Simulation summary

Q: What does DFT-PBEsol give for Nb2Zr4SiCN4 in Cm, no. 8 (remark: doubtful: the cell and its end members may not have kept one structure)?
A: The energy relative to the composition-weighted average of Zr2NbCN2 and Zr2NbSiN2 in their Cm forms is 48.07 meV atom⁻¹.

Task: estimate the rev-vdW-DF2 result for neutral antisite Se on the S sublattice in Ga3InSe3S in P3m1, no. 156 (relative to the pure elements, supercell of 32 atoms) (remark: doubtful: it includes the strain energy of another functional's geometry).
Answer: formation energy E_f 0.3 eV

Task: estimate the DFT-PBEsol result for hexagonal titanium diboride (11-20) (thickness t = 6.0 Å).
Answer: avg. NN distance r_NN 1.914 Å, slab thickness d between the centres of the outermost atoms 4.550 Å and separation of the closest pair of atoms 1.699 Å

Task: estimate the DFT-HSE06 result for cubic silver oxide (111) (thickness t = 11.1 Å).
Answer: calculated band-gap energy 1.4 eV
In the lab, bulk Ag2O (Pn-3m) shows a band gap of 1.2 eV (approximate value).

Q: What does PET-OMAD-S (machine-learned potential) give for AlLi2BS4 in I-4, no. 82?
A: The atomic volume is 17 Å³ per atom.

Task: estimate the DFT-PBEsol result for Al2GaInO6 in P1, no. 1 (remark: doubtful: it relaxed to a cell whose proportions differ from the given one's by over 8%).
Answer: harmonic mean of the directional hole effective masses 4.306 mₑ

Task: estimate the DFT-PBEsol result for Si2GeSn in P3m1 (remark: doubtful).
Answer: near-Fermi-level density of states (DOS, window half-width ≈ 0.2 eV) 0.116 states/eV per atom

Task: estimate the DFT-PBEsol result for Zn8Cd2Te3S3Se4 in Pm, no. 6 (remark: doubtful: it includes the strain energy of another functional's geometry).
Answer: energy relative to the composition-weighted average of CdZn4S3Se2 and CdZn4Te3Se2 in their Cm forms 8.374 meV atom⁻¹

Q: What does HSE06@PBE give for RbCsO2 (100) in Imm2, no. 44 (thickness t = 8.4 Å)?
A: The ionization potential is 3.2 eV.

Task: estimate the HSEsol result for GaIn2As3 in P3m1, no. 156.
Answer: calculated band-gap energy 0.3 eV

Task: estimate the DFT-r2SCAN result for the (101) surface of ThCr2Si2-type LaCo2P2 in I4/mmm (7.1 Å film).
Answer: near-Fermi-level density of states (DOS, window half-width ≈ 0.2 eV) 0.548 states/eV per atom and maximum atom-resolved spin moment 0.030 μ_B

Q: What does DFT (LDA) give for Ni-site Fe (next to 8 Zn) in Al3Zn2Ni5 in P4/mmm, no. 123 (10% Fe-doped)?
A: The near-Fermi-level density of states (DOS, window half-width ≈ 0.4 eV) is 0.551 states/eV per atom, the spin polarization near E_F is -14.46 %, the cell spin magnetic moment is 1.767 μ_B and the maximum atom-resolved spin moment is 2.124 μ_B.

Q: What does optB86b-vdW give for neutral antisite Si on the Sn sublattice in Si4Ge3Sn in P3m1, no. 156 (relative to the pure elements, supercell of 32 atoms) (remark: doubtful: it includes the strain energy of another functional's geometry)?
A: The formation energy E_f is -0.6 eV.

Task: estimate the DFT-PBE result for the (100) surface of NbMoSi4 in Cmmm (4.6 Å film).
Answer: near-Fermi-level density of states (DOS, window half-width ≈ 0.2 eV) 0.680 states/eV per atom

Task: estimate the PBEsol+D3(BJ) result for the (100) surface of BaAl4 in I4/mmm (11.3 Å film) (remark: doubtful: it includes the strain energy of another functional's geometry).
Answer: E_surf 1.2 J/m^2

Q: What does DFT-PBEsol give for AlTlPAs in P3m1, no. 156?
A: The a-axis length is 4.099 Å, the c is 6.811 Å, the theoretical density is 5.650 g/cm³, the avg. NN distance r_NN is 2.491 Å and the separation of the closest pair of atoms is 2.457 Å.